{"formula": "rhombohedral MoTiC", "sg": "R3m", "case": "lattice parameters set to TiTaC values", "xc": "PBEsol", "electronic density of states near the Fermi level (within about 0.2 eV) [states/eV per atom]": 0.711, "average Fermi velocity [10⁵ m/s]": 2.567, "polarization-averaged intraband plasma energy [eV]": 3.245, "Drude ħω_p (ab-plane component) [eV]": 3.146, "Drude plasma energy ħω_p along the c axis [eV]": 3.436, "orientation-averaged ρλ product [10⁻¹⁶ Ω m²]": 13.98}